{"formula": "scandium gallium aluminum nitride (Sc₃Ga₂AlN₆)", "sg": "Cm, No. 8", "case": "keeping the In₃Ga₂AlN₆ lattice", "xc": "DFT (PBE)", "calculated smallest direct gap [eV]": 2.429}
{"formula": "2H-GaAs", "case": "(10-10)-plane biaxial strain: +1%", "xc": "PBEsol+D3", "ΔE vs. the undeformed cell [meV per atom]": 2.170, "average of the two in-plane principal stresses (tension taken as positive) [GPa]": 1.502}
{"formula": "SmNiFeGa2", "sg": "I-4m2", "xc": "DFT (PBEsol)", "remark": "not the ground state", "E_form [eV per atom]": -0.33}
{"formula": "tantalum niobium nitride (TaNb₂N₃)", "sg": "Amm2, No. 38", "case": "+1.5% [100] uniaxial strain", "xc": "DFT (PBEsol)", "calculated bandgap energy [eV]": 0.00}
{"formula": "Pd2NCl", "sg": "P42", "case": "on the lattice of Pd2NBr", "xc": "DFT (PBE)", "mean NN distance [Å]": 1.997, "average distance from the Cl site to its 2 nearest neighbors [Å]": 2.451}
{"formula": "indium gallium antimonide (InGaSb₂)", "sg": "P3m1, No. 156", "case": "+2% biaxial strain parallel to (0001), zero out-of-plane strain", "xc": "DFT (PBEsol)", "remark": "without LO-TO splitting", "highest optical phonon frequency at Γ [cm^-1]": 199}
{"formula": "t-HfO₂", "xc": "DFT (PBE)", "lowest zone-center optical phonon frequency (negative if imaginary) [cm^-1]": 54.71, "orientationally averaged electronic relative permittivity ε_r,∞": 4.926, "long-wavelength index of refraction (isotropic average)": 2.219, "double refraction (n_e − n_o)": -0.111, "observed": "HfO2 (phase not stated): electronic permittivity 4 (refractive index squared), refractive index 1.95 (infrared)"}
{"formula": "W6ZnSiS6", "sg": "P-6", "xc": "PET-OMAD-S (machine-learned potential)", "Voigt–Reuss–Hill shear modulus [GPa]": 37.41, "E_VRH [GPa]": 95.47, "c11 [GPa]": 122.4, "c12 [GPa]": 19.89, "c13 [GPa]": 16.83, "c33 [GPa]": 354.4}
{"formula": "tantalum vanadium oxide (TaVO₅)", "sg": "Pmc2₁, No. 26", "xc": "DFT (PBEsol)", "remark": "doubtful: it relaxed to a cell whose proportions differ from the given one's by over 8%", "m_e* [m₀]": 1.40}
{"formula": "Sr2HfSnO6", "sg": "I4/m", "xc": "DFT (r2SCAN)", "V/N [A^3/atom]": 13.5}
{"formula": "zinc gallium aluminum oxide (Zn₂GaAl₃O₈)", "sg": "R-3m, No. 166", "xc": "BLYP", "remark": "doubtful", "hole effective mass (harmonic mean over directions) [m₀]": 1.401}
{"formula": "sodium scandium zirconium oxide (NaScZr₂O₆)", "sg": "I-42m, No. 121", "xc": "SevenNet-l3i5 (machine-learned potential)", "remark": "without LO-TO splitting", "highest optical phonon frequency at Γ [cm^-1]": 804}
{"formula": "ZrSiC₂", "sg": "P3m1, No. 156", "xc": "DFT (PBE)", "c13 [GPa]": 97.21, "c33 [GPa]": 322.2, "c44 [GPa]": 0.95, "ν_H": 0.412}
{"formula": "barium strontium copper oxide (BaSrCu₂O₄)", "sg": "Amm2, No. 38", "case": "+0.8% [100] uniaxial strain", "xc": "DFT (PBE)", "a-axis length [Å]": 4.092, "b-axis length [Å]": 3.836, "cell parameter along the c axis [Å]": 16.42, "density [g/cm^3]": 5.360, "mean NN distance [Å]": 2.073, "shortest Cu nearest-neighbour distance [Å]": 1.877}
{"formula": "NbSSe", "sg": "P-3m1, No. 164", "xc": "GFN1-xTB (tight binding)", "V/N [A^3/atom]": 16.6}
{"formula": "Ga3Sb2N", "sg": "Cc", "xc": "DFT (r2SCAN)", "V/N [A^3/atom]": 21.5}
{"formula": "orthorhombic Bi₂Se₃", "sg": "Pnma, No. 62", "xc": "HSE03", "calculated bandgap energy [eV]": 1.39, "observed": "Bi2Se3 (tetradymite, R-3m): band gap 0.27 eV (298 K)"}
{"formula": "CrRuCoGa", "sg": "P-43m", "xc": "DFT (PBE)", "V/N [A^3/atom]": 12.7}
{"formula": "Co-Pd compound CoPd", "sg": "P-6m2, No. 187", "case": "+2.4% strain along the [11-20] axis, no transverse cell relaxation", "xc": "DFT-LDA", "net spin moment [μB per atom]": 1.10, "observed": "unstrained CoPd (Fm-3m): saturation moment per atom 1.16 μB (extrapolated to 0 K and infinite field, magnetic induction)"}
{"formula": "Mg₂GeSiO₆", "sg": "R3, No. 146", "xc": "r2SCAN+D3(BJ)", "hole effective mass (harmonic mean over directions) [m₀]": 2.241}
{"formula": "Cd5S2Se2Te", "sg": "I-4m2", "case": "+1.5% biaxial strain in the (100) plane, other dimensions held", "xc": "DFT (PBEsol)", "mean NN distance [Å]": 2.624, "shortest S nearest-neighbour distance [Å]": 2.574, "maximum first-shell bond length around sulfur [Å]": 2.587}
{"formula": "MoSTe", "sg": "R3m", "xc": "HSE06@PBE", "calculated bandgap energy [eV]": 0.88}
{"formula": "NiPt", "sg": "R-3m", "xc": "MACE-MPA-0 (machine-learned potential)", "energy relative to the P4/mmm phase [meV per atom]": 43.27}
{"formula": "copper chloride (CuCl₂)", "case": "free-standing 2D crystal, strained +2% along both in-plane axes", "xc": "DFT (PBEsol)", "calculated bandgap energy [eV]": 0.00}